Simulation summary

cubic Ir (space group No. 225), Na at a substitutional site by PBEsol on r2SCAN geometries (remark: not checked against measurements) → solution energy of Na relative to bulk Na 1.74 eV
Si4O5N2 in the amorphous state, one HF molecule, lowest-energy interstitial site of one cell, centre 2.52 Å from the nearest pristine host atom, shortest contact with the host H···O 1.62 Å by r2SCAN on r2SCAN+rVV10 geometries (remark: not checked against measurements; a learned potential made the glass; for the intact gas, which may also react with the glass) → E(host + dissolved gas) − E(host) − E(free gas) -0.50 eV
SiN:H (amorphous, H content 20 at.%, model Si44N62H26), one NO molecule, lowest-energy solute site in one amorphous cell, centred 1.69 Å from the nearest atom of the solute-free host, minimum solute–host separation r(N–N) = 2.11 Å by PBE0-D3(BJ) on r2SCAN+rVV10 geometries (remark: not checked against measurements; the glass is a bond-switching model; the search can miss sites where the gas takes an electron or reacts) → E(host + dissolved gas) − E(host) − E(free gas) 0.29 eV
cubic NiAl (space group No. 221), substitutional Zn impurity at the Al site, chemical-potential range limited by precipitation of the pure elements or by vacancies forming spontaneously, without other compounds as competing phases by PBEsol on r2SCAN geometries (remark: not checked against measurements) → Zn impurity formation energy in the Ni-rich limit, referenced to bulk Zn -0.55 eV, Zn impurity formation energy in the Al-rich limit, referenced to bulk Zn 0.56 eV